{"formula": "(100) Ni2HfSi2 surface", "sg": "I4/mmm, tetragonal", "case": "d_slab = 3.8 Å", "xc": "DFT (PBE)", "near-Fermi-level density of states (DOS, window half-width ≈ 0.2 eV) [states/eV per atom]": 0.588}
{"formula": "TiHf2N3", "sg": "P-3m1, trigonal", "xc": "DFT (PBEsol)", "near-Fermi-level density of states (DOS, window half-width ≈ 0.2 eV) [states/eV per atom]": 0.336}
{"formula": "HfSeTe", "sg": "P3m1, trigonal", "case": "two-dimensional crystal, 3L", "xc": "DFT-LDA", "near-Fermi-level density of states (DOS, window half-width ≈ 0.2 eV) [states/eV per atom]": 0.230}
{"formula": "(100) BiNiP surface", "sg": "Pca2_1, orthorhombic", "case": "d_slab = 12.0 Å", "xc": "DFT (PBEsol)", "near-Fermi-level density of states (DOS, window half-width ≈ 0.2 eV) [states/eV per atom]": 0.392}
{"formula": "monoclinic CoGe", "sg": "C2/m", "case": "(100) surface, 11.6 Å film", "xc": "DFT (PBE)", "remark": "doubtful: the average over energy may be far from the value at the Fermi level itself, and can even change the other way", "near-Fermi-level density of states (DOS, window half-width ≈ 0.2 eV) [states/eV per atom]": 0.743}
{"formula": "MgPb", "sg": "P4/mmm", "xc": "PW91", "near-Fermi-level density of states (DOS, window half-width ≈ 0.2 eV) [states/eV per atom]": 0.449, "⟨vF⟩ [10⁵ m/s]": 11.91}
{"formula": "α-Ti", "sg": "P63/mmc", "case": "(11-20) surface, 5.9 Å film", "xc": "DFT (PBE)", "remark": "doubtful", "near-Fermi-level density of states (DOS, window half-width ≈ 0.2 eV) [states/eV per atom]": 1.248}
{"formula": "Pt2GeSi", "sg": "P2_1/m, monoclinic", "xc": "DFT (PBE)", "near-Fermi-level density of states (DOS, window half-width ≈ 0.2 eV) [states/eV per atom]": 0.243}
{"formula": "(10-10) 1T-nickel ditelluride surface", "case": "d_slab = 16.6 Å", "xc": "r²SCAN+rVV10", "near-Fermi-level density of states (DOS, window half-width ≈ 0.2 eV) [states/eV per atom]": 0.506}
{"formula": "platinum diarsenide (PtAs2)", "sg": "P-3m1, trigonal", "case": "(10-11) facet, d_slab = 15.7 Å", "xc": "DFT (PBE)", "near-Fermi-level density of states (DOS, window half-width ≈ 0.2 eV) [states/eV per atom]": 0.476}
{"formula": "(001) WCoP surface", "sg": "Pnma, orthorhombic", "case": "d_slab = 13.4 Å", "xc": "DFT (r2SCAN)", "near-Fermi-level density of states (DOS, window half-width ≈ 0.2 eV) [states/eV per atom]": 0.597}
{"formula": "AlInSe2Te", "sg": "Cm, monoclinic", "case": "two-dimensional crystal, 1 layer thick", "xc": "PBE+D3(BJ)", "near-Fermi-level density of states (DOS, window half-width ≈ 0.2 eV) [states/eV per atom]": 0.118}
{"formula": "(0001) MnV2 surface", "sg": "P-3m1, trigonal", "case": "d_slab = 5.2 Å", "xc": "DFT (PBE)", "remark": "doubtful", "near-Fermi-level density of states (DOS, window half-width ≈ 0.2 eV) [states/eV per atom]": 1.308}
{"formula": "manganese phosphide (MnP)", "case": "thin film exposing the (100) face, t ≈ 8 Å, outermost P atoms replaced with As", "xc": "DFT (PBEsol)", "near-Fermi-level density of states (DOS, window half-width ≈ 0.2 eV) [states/eV per atom]": 0.847, "spin polarization near EF [%]": -1.69, "largest single-site spin moment (m_max) [μB]": 2.295}
{"formula": "δ′-Ti2N", "sg": "I41/amd", "case": "(001) surface, 6.6 Å film", "xc": "DFT-LDA", "near-Fermi-level density of states (DOS, window half-width ≈ 0.2 eV) [states/eV per atom]": 0.684}
{"formula": "(010) NiPtGeSi surface", "sg": "Pmc2_1, orthorhombic", "case": "d_slab = 5.9 Å", "xc": "DFT (PBEsol)", "near-Fermi-level density of states (DOS, window half-width ≈ 0.2 eV) [states/eV per atom]": 0.615}
{"formula": "MoTaAs2I2", "sg": "Cm, monoclinic", "xc": "rev-vdW-DF2", "remark": "doubtful", "near-Fermi-level density of states (DOS, window half-width ≈ 0.2 eV) [states/eV per atom]": 0.378}
{"formula": "WC-type NbN", "sg": "P-6m2", "case": "(11-20) surface, 10.2 Å film", "xc": "DFT (r2SCAN)", "near-Fermi-level density of states (DOS, window half-width ≈ 0.2 eV) [states/eV per atom]": 0.432}
{"formula": "(010) Zr3CN2 surface", "sg": "Immm, orthorhombic", "case": "d_slab = 4.6 Å", "xc": "optB88-vdW", "near-Fermi-level density of states (DOS, window half-width ≈ 0.2 eV) [states/eV per atom]": 0.422}
{"formula": "(100) In4CuAg surface", "sg": "I422, tetragonal", "case": "d_slab = 10.2 Å", "xc": "DFT (PBEsol)", "remark": "doubtful", "near-Fermi-level density of states (DOS, window half-width ≈ 0.2 eV) [states/eV per atom]": 0.492}
{"formula": "RuB2", "sg": "Pmmn", "case": "(100) surface, 8.5 Å film", "xc": "DFT (PBEsol)", "near-Fermi-level density of states (DOS, window half-width ≈ 0.2 eV) [states/eV per atom]": 0.292}
{"formula": "(001) Bi4Ni3 surface", "sg": "C2/m, monoclinic", "case": "d_slab = 5.5 Å", "xc": "DFT-LDA", "near-Fermi-level density of states (DOS, window half-width ≈ 0.2 eV) [states/eV per atom]": 0.587}
{"formula": "vanadium dioxide (VO2)", "case": "thin film exposing the (100) face, approximately 11 Å thick", "xc": "vdW-DF-C09", "near-Fermi-level density of states (DOS, window half-width ≈ 0.2 eV) [states/eV per atom]": 0.468, "spin polarization near EF [%]": 84.33, "largest single-site spin moment (m_max) [μB]": 1.234}
{"formula": "(001) rock-salt hafnium mononitride surface", "sg": "Fm-3m, cubic", "case": "d_slab = 11.3 Å", "xc": "DFT (r2SCAN)", "near-Fermi-level density of states (DOS, window half-width ≈ 0.2 eV) [states/eV per atom]": 0.305}
{"formula": "CoAg2Cu", "sg": "P4mm", "case": "(110) surface, 5.8 Å film", "xc": "DFT (PBE)", "near-Fermi-level density of states (DOS, window half-width ≈ 0.2 eV) [states/eV per atom]": 0.728, "spin polarization near EF [%]": -52.78, "largest single-site spin moment (m_max) [μB]": 1.724}
{"formula": "FeTeS", "sg": "P21/c", "case": "(001) surface, 8.9 Å film", "xc": "DFT (PBE)", "remark": "doubtful", "near-Fermi-level density of states (DOS, window half-width ≈ 0.2 eV) [states/eV per atom]": 0.648}
{"formula": "Hf2CN", "sg": "P4/mmm", "case": "(110) surface, 4.6 Å film", "xc": "DFT (PBEsol)", "near-Fermi-level density of states (DOS, window half-width ≈ 0.2 eV) [states/eV per atom]": 0.324}
{"formula": "tungsten phosphide (WP)", "sg": "P-6m2, hexagonal", "case": "(11-20) facet, d_slab = 6.4 Å", "xc": "DFT (PBEsol)", "near-Fermi-level density of states (DOS, window half-width ≈ 0.2 eV) [states/eV per atom]": 0.579}
{"formula": "IrPtO4", "sg": "Cmmm", "case": "(010) surface, 12.9 Å film", "xc": "PBE+rVV10L", "near-Fermi-level density of states (DOS, window half-width ≈ 0.2 eV) [states/eV per atom]": 0.601}
{"formula": "(001) NaCl-type indium monotelluride surface", "case": "d_slab = 18.5 Å", "xc": "DFT (PBEsol)", "near-Fermi-level density of states (DOS, window half-width ≈ 0.2 eV) [states/eV per atom]": 0.451}
{"formula": "(100) InAu3 surface", "sg": "Pmmn, orthorhombic", "case": "d_slab = 9.6 Å", "xc": "DFT (PBE)", "near-Fermi-level density of states (DOS, window half-width ≈ 0.2 eV) [states/eV per atom]": 0.438}
{"formula": "nickel monoaluminide (NiAl)", "case": "thin film exposing the (110) face, t ≈ 8 Å, outermost Al atoms replaced with Fe", "xc": "DFT (PBEsol)", "near-Fermi-level density of states (DOS, window half-width ≈ 0.2 eV) [states/eV per atom]": 0.909, "spin polarization near EF [%]": -45.40, "largest single-site spin moment (m_max) [μB]": 2.993}